Calculated properties

Fe (Fm$\bar{3}$m), neutral Fe self-interstitial, 27-atom cell, chemical potentials of the pure elements
functional: DFT (PBEsol)
remark: doubtful
formation energy E$_{f}$: 5.03 eV

Mg$_{4}$SnSiO$_{8}$ (F$\bar{4}$3m), neutral Sn-on-Mg antisite defect, 28-atom cell, chemical potentials of the pure elements
functional: PET-OMat-S (machine-learned potential)
formation energy E$_{f}$: 5.10 eV

TaMo$_{2}$B$_{6}$ (P6/mmm), neutral missing Ta atom, 36-atom cell, chemical potentials of the pure elements
functional: DFT (PBEsol)
remark: doubtful
formation energy E$_{f}$: 1.34 eV

layered LiCoO2 (R-3m), neutral O vacancy, 28-atom cell, from the pure elements
functional: WC
remark: doubtful: it includes the strain energy of another functional's geometry
formation energy E$_{f}$: 3.40 eV

GaCCl (P$\bar{3}$m1), neutral Cl-on-C antisite defect, 24-atom cell, chemical potentials of the pure elements
functional: DFT (PBE)
remark: doubtful: it includes the strain energy of another functional's geometry
formation energy E$_{f}$: 1.05 eV

Sc$_{4}$AlN$_{5}$ (R$\bar{3}$m), neutral Al-on-Sc antisite defect (site 1 of 2), 40-atom cell, chemical potentials of the pure elements
functional: DFT (PBE)
formation energy E$_{f}$: 2.13 eV

HfZrS3Te, neutral Zr vacancy in a sheet, 36-atom cell, from the pure elements
functional: r2SCAN meta-GGA
formation energy E$_{f}$: 6.46 eV

Mg$_{2}$STe (P3m1), neutral missing Te atom, 36-atom cell, chemical potentials of the pure elements
functional: MACE-MPA-0 (machine-learned potential)
formation energy E$_{f}$: 3.11 eV

NaAlI$_{4}$ (Pnma), neutral missing I atom (site 1 of 3), 24-atom cell, chemical potentials of the pure elements
functional: r2SCAN meta-GGA
formation energy E$_{f}$: 2.85 eV

InGa$_{4}$P$_{3}$As$_{2}$ (Cm), neutral missing Ga atom (site 3 of 4), 30-atom cell, chemical potentials of the pure elements
functional: DFT (PBE)
remark: doubtful
formation energy E$_{f}$: 3.14 eV

CuPt-ordered InGaAs$_{2}$ (R3m), neutral Ga-on-In antisite defect, 28-atom cell, chemical potentials of the pure elements
functional: DFT (PBEsol)
formation energy E$_{f}$: -0.28 eV

Mg4GeSiO8 (Ima2), neutral O vacancy (site 5 of 6), 28-atom cell, from the pure elements
functional: DFT-LDA
remark: doubtful: it includes the strain energy of another functional's geometry
formation energy E$_{f}$: 7.08 eV

Al$_{4}$HfZrC$_{5}$ (R3m), neutral Hf-on-Al antisite defect (site 2 of 4), 33-atom cell, chemical potentials of the pure elements
functional: DFT (PBEsol)
formation energy E$_{f}$: -0.53 eV

TiSiO4 (P2), neutral Ti vacancy (site 2 of 2), 36-atom cell, from the pure elements
functional: MACE-MPA-0 (machine-learned potential)
formation energy E$_{f}$: 16.27 eV

Ti$_{3}$Co$_{3}$Ge$_{2}$Si (P3), neutral Co-on-Ge antisite defect (next to 3 Co and 6 Ti), 27-atom cell, chemical potentials of the pure elements
functional: r2SCAN+rVV10
formation energy E$_{f}$: 2.16 eV

PbSn$_{3}$O$_{8}$ (Cmmm), neutral missing O atom (site 2 of 3), 24-atom cell, chemical potentials of the pure elements
functional: SevenNet-l3i5 (machine-learned potential)
formation energy E$_{f}$: 2.37 eV

In$_{3}$Te$_{4}$ (Fd$\bar{3}$m), neutral Te-on-In antisite defect (6-fold site), in the indium-rich limit, using a cell of 28 atoms
functional: r2SCAN meta-GGA
formation energy E$_{f}$: 2.72 eV

AgCu2Al3 (P2/m), neutral Ag vacancy, 36-atom cell, from the pure elements
functional: r2SCAN meta-GGA
remark: doubtful: it includes the strain energy of another functional's geometry
formation energy E$_{f}$: 0.49 eV

W2MoGe2Si4 (Cm), neutral Si vacancy (next to 5 Ge and 5 W), 27-atom cell, from the pure elements
functional: DFT (PBE)
formation energy E$_{f}$: 1.89 eV

InAlSb$_{2}$ (P$\bar{4}$m2), neutral In-on-Al antisite defect, 32-atom cell, chemical potentials of the pure elements
functional: DFT (PBEsol)
remark: doubtful
formation energy E$_{f}$: 0.07 eV

LuLaPt$_{2}$Bi$_{2}$ (R3m), neutral missing Bi atom (10-fold site), 24-atom cell, chemical potentials of the pure elements
functional: r2SCAN+rVV10
remark: doubtful: it includes the strain energy of another functional's geometry
formation energy E$_{f}$: 3.22 eV

Bi$_{2}$Sb$_{2}$Te$_{5}$Se (P1), neutral missing Te atom (site 3 of 5), 30-atom cell, chemical potentials of the pure elements
functional: SevenNet-0 (machine-learned potential)
formation energy E$_{f}$: 0.81 eV

NaScZn$_{4}$N$_{4}$ (P2/m), neutral missing Zn atom (4-fold site), 30-atom cell, chemical potentials of the pure elements
functional: r2SCAN+D3(BJ)-ATM
remark: doubtful: it includes the strain energy of another functional's geometry
formation energy E$_{f}$: 2.49 eV

MgCu2-type BaRh$_{2}$, neutral missing Ba atom, in the barium-rich limit, using a cell of 24 atoms
functional: DFT (PBEsol)
remark: doubtful
formation energy E$_{f}$: 2.90 eV